CdAuSb (space group P63mc); WC; density of states within about 0.2 eV of the Fermi level: 0.364 states/eV per atom
MgPd5AlGa (space group I4mm); HSE06; density of states within about 0.2 eV of the Fermi level: 0.275 states/eV per atom
In2AsAl2P5 (space group I-4m2); OFR2 (remark: doubtful); density of states within about 0.2 eV of the Fermi level: 0.097 states/eV per atom
HfNbO4 (space group I-4m2); LDA; density of states within about 0.2 eV of the Fermi level: 0.840 states/eV per atom
CaTl2As2 (space group P63/mmc); LAK; density of states within about 0.2 eV of the Fermi level: 0.059 states/eV per atom
CoPd4Al5 (space group P4/mmm); PBEsol; density of states within about 0.2 eV of the Fermi level: 0.353 states/eV per atom; spin polarisation near the Fermi level: -0.10 %; largest spin moment on one atom: 0.620 μB
Rb2Sc2Sb2S (space group I4/mmm); r²SCAN; density of states within about 0.2 eV of the Fermi level: 0.202 states/eV per atom
Sc4Au3Cu (space group P4/mmm), +1.5% (001) biaxial strain, out-of-plane dimension fixed; vdW-DF-cx; density of states within about 0.2 eV of the Fermi level: 0.767 states/eV per atom